Calculated properties

(001) anticotunnite Mg2Si surface, 12.0 Å film / r²SCAN+D4 (remark: doubtful: it includes the strain energy of another functional's geometry) / surface formation energy 0.9 J/m²
SrGa2B2O7 (Cmcm), neutral O vacancy (site 1 of 4), 48-atom cell / DD-r²SCANH / calculated largest eigenvalue gap in the neighborhood of the Fermi level 6.845 eV / calculated energy gap between occupied and unoccupied states 6.845 eV
MgZr3 (R-3m, no. 166) / DFT-PBEsol / volume 22 Å^3/atom
Ca4SmB3O10 (Cm) / DFT-r2SCAN (remark: doubtful: the cells may be in different spin or electronic states, so their differences needn't come from the stated change) / calculated largest eigenvalue gap in the neighborhood of the Fermi level 2.181 eV / calculated energy gap between occupied and unoccupied states 0.696 eV
InAt3 (C2/m, no. 12), freestanding sheet, 1 layer / MS-B86bl / VBM depth below vacuum 5.8 eV
(100) LaCuS2 surface (Pnma, no. 62), 7.2 Å film / HLE16 / VBM depth below vacuum 6.7 eV
MgCd2Zn3S6 (P31m), (10-10) surface, 17.6 Å film / PBEsol+D3 / VBM depth below vacuum 6.1 eV
ordered PbS0.75Te0.25 (Cm, no. 8) / rVV10 / calculated largest eigenvalue gap in the neighborhood of the Fermi level 0.357 eV / calculated energy gap between occupied and unoccupied states 0.357 eV
YAgS2 (P212121, no. 19), Br_S (site 2 of 2), 1 in 16 / SevenNet-l3i5 (machine-learned potential) / substitution energy E_sub 0.0 eV
Zn8S5Se3 (Pmm2), neutral Se vacancy (site 2 of 2), 32-atom cell / DFT-PBEsol / calculated largest eigenvalue gap in the neighborhood of the Fermi level 1.596 eV / calculated energy gap between occupied and unoccupied states 1.596 eV
Sc3RuGa3Ge2 (P31m, no. 157), Sc_i^{0}, 54-atom cell, from the pure elements / DFT-HSE06 (remark: doubtful: it includes the strain energy of another functional's geometry) / formation energy E_f 3.1 eV
(10-10) Zr3MnAl3Si2 surface (P-62m, no. 189), 5.7 Å film / DFT-HSE06 (remark: doubtful: it includes the strain energy of another functional's geometry) / surface formation energy 1.8 J/m²
Zn2SiO4-V, Ni_Si, 1 in 4 / DFT-PBEsol (remark: doubtful: the moment doesn't fit the electron count, so bands are partly filled on this k-mesh) / total spin magnetic moment of the cell 3.541 Bohr magnetons / maximum local spin moment 1.771 Bohr magnetons
Nb2NiSi2 (Immm), neutral Ni-on-Nb antisite, 35-atom cell, from the pure elements / DFT-HSE06 (remark: doubtful: it includes the strain energy of another functional's geometry) / formation energy E_f 2.6 eV
Ca2Pd2Ag (C2/m, no. 12), Cu_Ag, 1 in 6 / DFT-r2SCAN / lattice parameter a 9.552 angstrom / lattice parameter b 5.746 angstrom / lattice parameter c 4.447 angstrom / ⟨d⟩ from the doped site to its 4 NNs 2.574 angstrom / change in cell volume per atom -0.945 %
VMoS2TeSe (Pm, no. 6) / r²SCAN+D3(BJ) / calculated energy gap 0.0 eV
FePt5 (C2/m, no. 12) / DFT-PBEsol / total magnetic moment per atom 0.7 μ_B/atom
MgCuP (F-43m), (110) surface, 4.1 Å film / DFT (LDA) / conduction band minimum below the vacuum level 3.4 eV
ordered Sb2S1.5Se1.5 (P21/m, no. 11), V_Sb^{0} (next to 5 S and 1 Se), 40-atom cell, from the pure elements / DFT (LDA) (remark: doubtful: it includes the strain energy of another functional's geometry) / formation energy E_f 3.2 eV
ZrMo3S5Te3 (P3m1, no. 156), S_i^{0}, 36-atom cell / DFT (LDA) (remark: doubtful) / total spin magnetic moment of the cell 0.001 Bohr magnetons
Ag4CoIr3Te8 (R-3m, no. 166) / MACE-MPA-0 (machine-learned potential) / volume 27 Å^3/atom
YRhZn4 (F-43m, no. 216), Hf_Y, 1 in 4 / DFT-r2SCAN / substitution energy E_sub 1.0 eV
(100) NbPd surface (C2/m, no. 12), 9.1 Å film / MS1 / mean density of states in a window of roughly ±0.2 eV centred on E_F 0.947 states/eV per atom
Pt5Cu4 (P1, no. 1), V_Cu^{0} (site 2 of 4), 36-atom cell / DFT-r2SCAN / mean density of states in a window of roughly ±0.4 eV centred on E_F 0.791 states/eV per atom
Y4AuCu2Zn (R-3m), (10-10) surface, 7.1 Å film / DFT-r2SCAN / mean density of states in a window of roughly ±0.2 eV centred on E_F 0.843 states/eV per atom
RuPb8 (P-62m, no. 189) / vdW-DF2 / mean density of states in a window of roughly ±0.4 eV centred on E_F 0.679 states/eV per atom
Cd4AsSe2I (I-4, no. 82) / rVV10 (remark: doubtful: it includes the strain energy of another functional's geometry) / formation energy -0.5 eV atom⁻¹
(001) Au4Cu4Ge surface (I4/mmm, no. 139), 3.8 Å film / DFT-r2SCAN / surface formation energy 1.2 J/m²
CaAuAl4Ge2 (R-3m), In substituting for Al (next to 1 Au and 3 Ge), 1 in 16 / MS0 / mean density of states in a window of roughly ±0.4 eV centred on E_F 0.187 states/eV per atom
Pt2Cu3Al2 (R3m), (11-20) surface, 5.5 Å film / DFT-PBEsol / mean density of states in a window of roughly ±0.2 eV centred on E_F 0.407 states/eV per atom
(11-20) MgSc2O surface (R3m, no. 160), 4.8 Å film / r²SCAN+D3(BJ) / mean density of states in a window of roughly ±0.2 eV centred on E_F 1.155 states/eV per atom
Nb2CrRuN2 (P4mm) / DFT-r2SCAN / volume 12 Å^3/atom